(11-20) CsAcSSe surface (space group R3m), 8.9 Å film by HSE => CBM depth below vacuum 1.55 eV
Nb3WRh4Ni8 (space group I4/mmm) by LDA (remark: doubtful: it includes the strain energy of another functional's geometry) => mixing enthalpy with respect to P4/mmm WRhNi2 and P4/mmm NbRhNi2 3.215 meV/atom
As2Se3 (space group C2/m), Ga substituting for As (3-fold site), 1 in 12 by r²SCAN (remark: doubtful: it includes the strain energy of another functional's geometry) => ΔE_sub -0.80 eV
HoVO4 (space group I41/amd), (100) surface, 7.1 Å film by GGA-PBEsol (remark: doubtful: the cells may be in different spin or electronic states, so their differences needn't come from the stated change) => γ_surf 0.35 J m⁻²
Zr2Ir3Ni3 (space group Pmmm), Fe_Ir (site 3 of 3), 16.7% Fe by PBEsol+DMFT => maximum PM-phase persistent d-shell moment 2.266 μ_B, max. d-shell μ_inst 2.555 μ_B
HfZr2Se2Te4 (space group P1), I_Te (site 1 of 4), 1 in 16 by HISS => N(E) within ~0.4 eV of EF 0.217 states/eV per atom
Ga6TeSe2S3 (space group P3m1) by HSE06+D3(BJ) (remark: doubtful: it includes the strain energy of another functional's geometry) => E_f -0.66 eV/atom
HfGeO4 (space group I41/amd) by SevenNet-l3i5 (machine-learned potential) => Voigt–Reuss–Hill shear modulus 87.78 GPa, polycrystalline Young's modulus (Hill) 230.2 GPa, single-crystal elastic constant C11 360.3 GPa, single-crystal elastic constant C12 77.91 GPa, single-crystal elastic constant C13 134.7 GPa, single-crystal elastic constant C33 433.7 GPa
Fe6BSi2 (space group P31m) by PBEsol+DMFT => maximum PM-phase persistent d-shell moment 1.533 μ_B, max. d-shell μ_inst 2.145 μ_B
Pb2Ca2SbBiS (space group I4mm) by GGA-PBEsol => calculated band gap Eg 0.62 eV
Nb2Cr3Al (space group R-3m), In substituting for Al, 1 in 4 by r2SCAN+rVV10 => ΔE_sub 1.75 eV
Y2ScGe2 (space group P4/mbm) by HISS => N(E) within ~0.2 eV of EF 0.550 states/eV per atom
(001) KZrF5 surface (space group Immm), 9.1 Å film by GGA-PBEsol => ionization potential (IP) 9.48 eV
CoNiCu5 (space group C2/c) by GGA-PBEsol => N(E) within ~0.4 eV of EF 0.838 states/eV per atom, spin polarization near the Fermi level -52.02 %, largest local magnetic moment (spin contribution) 1.464 μ_B, mixing enthalpy with respect to Immm Co2Cu5 and Immm Ni2Cu5 14.54 meV/atom
(010) ScHfAu4 surface (space group C2/m), 3.5 Å film by PET-OMat-S (machine-learned potential) => γ_surf 1.41 J m⁻²
RuIr4 (space group I4/m), (110) surface, 12.8 Å film by HSE => calculated band gap Eg 0.00 eV
MnPdS2 (space group R-3m) by r²SCAN => unit-cell parameter a 3.366 Å, cell parameter along the c axis 21.63 Å, ρ_calc 5.293 g/cm³, avg. NN distance rNN 2.293 Å, closest atom–atom distance 2.272 Å
Ba2Ir2BGe2 (space group C2/m) by GGA-PBEsol => Debye temperature from elastic wave velocities 224.5 K
Cu2WO4 (space group P-1) by GGA-PBEsol => E_f -1.37 eV/atom
(010) RbKSe5 surface (space group Cm), 21.0 Å film by LDA (remark: doubtful: it includes the strain energy of another functional's geometry) => γ_surf 0.41 J m⁻²
Mg2Pt3Al (space group Cmmm), Cu_Mg (site 3 of 3), 1 in 12 by HSE => N(E) within ~0.4 eV of EF 0.169 states/eV per atom
Zr6MnSn2 (space group P-62m), neutral Zr vacancy (13-fold site), 27-atom cell, from the pure elements by MACE-MPA-0 (machine-learned potential) (remark: doubtful: it relaxed to a cell whose proportions differ from the given one's by over 8%) => E_f 2.33 eV
(100) LaNiAgSi2 surface (space group P4/nmm), 6.3 Å film by HISS => calculated band gap Eg 0.00 eV
(110) VPt4 surface (space group I4/m), 8.7 Å film by GGA-PBEsol => N(E) within ~0.2 eV of EF 1.161 states/eV per atom